Within SCAN, Fe4PtNi2 (R-3m) is found to have a theoretical band gap E_g of 0.00 eV.